Simulation summary

compound & symmetry & case & functional & remark & net spin moment [μ_B/atom] \\
\hline
(100)-oriented orthorhombic WVO$_{4}$ surface & Pmn2$_{1}$, No. 31 & 5.6 Å film & r²SCAN & - & 0.33 \\
Ni$_{2}$AuZn & - & slab model of the (100) surface, about 8 Å thick (on the ordered crystal's own axes), with Pt for the outermost Au & r²SCAN & - & 0.25 \\
MnC₂O₆ & R3̄, #148 & isolated sheet, 1-layer-thick film & HISS & - & 0.33 \\
HfZr3Co4Ni4In4 & P-43m & - & r²SCAN & - & 0.49 \\
tetragonal Co$_{8}$FeRu$_{5}$Ni$_{2}$ & I$\bar{4}$2m, No. 121 & - & r²SCAN & - & 1.53 \\
MnFe5Ni4 & Pmmm & - & LDA & doubtful & 1.10 \\
(001)-oriented monoclinic AgFeO$_{2}$ surface & C2/c, No. 15 & 7.4 Å film & r²SCAN & - & 1.12 \\
orthorhombic BaAg$_{2}$VS$_{4}$ & I222, No. 23 & - & LDA+SOC & - & 0.13 \\
monoclinic RuIr$_{2}$Co & Cm, No. 8 & - & optB88-vdW & - & 0.31 \\
orthorhombic GdMnO$_{3}$ & Pnma, No. 62 & - & HSE06 & not the ground state & 2.20 \\
(101)-oriented tetragonal Sc$_{4}$TiIn$_{5}$ surface & P4/mmm, No. 123 & 9.3 Å film & r²SCAN & doubtful: two programs disagree under PBEsol & 0.18 \\
tetragonal Pt$_{4}$NiAu & P4/mmm, No. 123 & - & HSE06 & doubtful & 0.32 \\
(110)-oriented orthorhombic CePt surface & Cmcm, No. 63 & 3.6 Å film & PBEsol & - & 0.49 \\
(010)-oriented monoclinic LiMnF$_{4}$ surface & P2$_{1}$/c, No. 14 & 7.0 Å film & r²SCAN & - & 0.67 \\
(110)-oriented tetragonal V$_{5}$MoFe$_{4}$ surface & P4/mmm, No. 123 & 6.2 Å film & vdW-DF2 & doubtful & 0.16 \\
(11$\bar{2}$0)-oriented hexagonal UHg$_{2}$ surface & P6/mmm, No. 191 & 5.1 Å film & HSE06 & - & 1.21 \\
(10$\bar{1}$0)-oriented hexagonal Fe$_{3}$Al$_{2}$Si surface & P6$_{3}$/mmc, No. 194 & 8.3 Å film & r2SCAN+rVV10 & - & 1.06 \\
(101)-oriented tetragonal Cr$_{5}$Al surface & P4/mmm, No. 123 & 10.9 Å film & BLYP & doubtful & 0.84 \\
(10$\bar{1}$0)-oriented rhombohedral PtNi$_{3}$ surface & R$\bar{3}$m, No. 166 & 5.3 Å film & HISS & - & 0.80 \\
Rh$_{4}$Ni$_{5}$ & - & slab model of the (100) surface, about 8 Å thick ({110} on the underlying cubic axes) & PBEsol & - & 0.61 \\
tetragonal Mg$_{2}$MnCoNi$_{4}$N$_{2}$ & I4/mmm, No. 139 & - & SCAN & not the ground state & 0.54 \\
monoclinic AgCrP$_{2}$S$_{6}$ & P2/c, No. 13 & 2D sheet, 2 layers & rVV10 & not the ground state & 0.30 \\
orthorhombic Mn$_{5}$FeCo$_{6}$ & Cmmm, No. 65 & - & r²SCAN & - & 2.10 \\
Rb2LiMnH6 & P-3m1 & - & LDA & - & 0.20 \\